First-principles data

hybrid DFT (HSE06) gives CoInSe<sub>3</sub>Ti (P2<sub>1</sub>/m) an electronic density of states near the Fermi level (within about 0.4 eV) of 0.124 states/eV per atom, a spin polarization P close to the Fermi level of -49.64 % and a highest spin moment of any atom of 1.947 μ_B.
GAM predicts that neutral V<sub>As</sub> (site 3 of 3) in As<sub>3</sub>Ga<sub>2</sub>In<sub>4</sub>Sb<sub>3</sub> (Pm) (calculated in a cell of 24 atoms) has an electronic density of states near the Fermi level (within about 0.4 eV) of 0.171 states/eV per atom.
hybrid DFT (HSE06) predicts that HfNi<sub>6</sub>Sn (P4/mmm) (remark: doubtful: the average over energy may be far from the value at the Fermi level itself, and can even change the other way) has an electronic density of states near the Fermi level (within about 0.4 eV) of 0.228 states/eV per atom.
hybrid DFT (HSE06) gives Sc<sub>Zr</sub> (next to 8 In, 1 Mg and 3 Zr) in In<sub>6</sub>MgZr<sub>5</sub> (P-1) (1/10 substitution) an electronic density of states near the Fermi level (within about 0.4 eV) of 0.443 states/eV per atom.
DFT (LDA) gives K<sub>2</sub>Pd<sub>3</sub>Te<sub>4</sub> (Fmmm) (remark: doubtful: it includes the strain energy of another functional's geometry) a heat of formation of -0.57 eV/atom.
DFT (PBEsol) gives BaSbAs (P21/m) an atomic volume of 31.3 Å3/atom.
vdW-DF-cx gives L12 AgPd<sub>3</sub> an electronic density of states near the Fermi level (within about 0.2 eV) of 1.049 states/eV per atom.
hybrid DFT (HSE06) predicts that N<sub>6</sub>Sc<sub>5</sub>Y (P4/mmm) has a calculated max. energy gap near E<sub>F</sub> of 0.900 eV and a calculated energy of the lowest unoccupied state relative to the highest occupied state of 0.900 eV.